rev-vdW-DF2 predicts that PbSiSe₃ (R3m) has a density of states within about 0.2 eV of the Fermi energy of 0.238 states/eV per atom.
r2SCAN+rVV10 predicts that MoZrSe₃Te (P3m1) has a density of states within about 0.2 eV of the Fermi energy of 0.338 states/eV per atom.